compound	case	method	remark	result
MFM capacitor at V = 0 (film: Pca21 Hf0.5Zr0.5O2 (001), both electrodes: W (110))	8 cation planes thick, ordered alloy, bcc W strained to fit the film, abrupt single-domain model, polarization counted from cubic fluorite, with 1/2 O removed and 1/2 N added for each outermost cation at its top interface, polarized toward the top interface	PBEsol with a finer k-mesh on r²SCAN+rVV10 geometries	not checked against measurements; includes any change in the interface's reconstruction	energy change from the stoichiometric interface (relative to O2 and N2 at 0 K, uncorrected) 1.88 eV per O replaced
MFM capacitor at V = 0 (film: Pca21 Hf0.5Zr0.5O2 (001), both electrodes: Mo (110))	8 cation planes thick, ordered alloy, bcc Mo strained to fit the film, abrupt single-domain model, polarization counted from cubic fluorite, with 1/2 O removed and 1/2 F added for each outermost cation at its top interface, polarized toward the top interface	PBEsol with a finer k-mesh on r²SCAN+rVV10 geometries	not checked against measurements; includes any change in the interface's reconstruction	energy change from the stoichiometric interface (relative to O2 and F2 at 0 K, uncorrected) 0.28 eV per O replaced